First-principles data

compound; symmetry; method; E_f [eV/atom]
trigonal BiAlPAs; P3m1; PET-OMat-S (machine-learned potential); -0.09